HSE run on HfO2 in Pca21, F on O's site next to Y on Hf's site, charge +1, spin 1/2, on the O site with 3 Hf at a mean 2.10 Å, about C1 symmetry, nucleus: Hf with 7 O at 2.03 to 2.28 Å, 4.54 Å from the atom with the most spin (remark: the electron may be partly the host's own; the isotropic part lacks core polarization) finished: isotropic component of the ¹⁷⁷Hf hyperfine tensor = 2.81 MHz, ¹⁷⁷Hf dipolar HFC A_dip (A∥ = A_iso + 2A_dip) = 2.04 MHz